Computed values

PBE run on NiAsP [Pca2₁] finished: density of electronic states g(E) within roughly 0.4 eV on either side of the Fermi level = 0.215 states/eV per atom
PBE run on Zr₂CN [P4/mmm], neutral N self-interstitial (Nᵢ), supercell of 32 atoms finished: density of electronic states g(E) within roughly 0.4 eV on either side of the Fermi level = 0.248 states/eV per atom
PBEsol run on Co2GeSi [P21], (001) surface, 9.0 Å film finished: average nearest-neighbor distance = 2.279 Å, film thickness measured between the outermost atomic centers = 8.305 Å, minimum interatomic distance = 2.206 Å
PBEsol run on ordered CdS₀.₂₅Se₀.₂₅Te₀.₅ [R3m], neutral missing Cd atom (V_Cd) (next to 1 S and 3 Se), relative to the pure elements, supercell of 32 atoms finished: formation enthalpy = 2.91 eV
r²SCAN run on Mg₆S₂Se₃Te [P3m1], Cl on the Se site (Cl_Se) (site 1 of 3), 1 out of 12 (remark: doubtful: the moment doesn't fit the electron count, so bands are partly filled on this k-mesh) finished: M_tot per cell = 0.556 μB, largest single-site spin moment (m_max) = 0.018 μB
r²SCAN run on Cu3AlIn2O6 [C2/m] (remark: doubtful) finished: mh* (harmonic average over directions) = 4.721 mₑ
PBE+D3 run on Cd₂PI [R3m], (112̄0) facet, d_slab = 6.5 Å finished: theoretical smallest direct gap = 1.642 eV
PBEsol run on Cu₃InO₂ [R3̄m], (0001) facet, d_slab = 6.5 Å finished: theoretical band-gap energy = 0.90 eV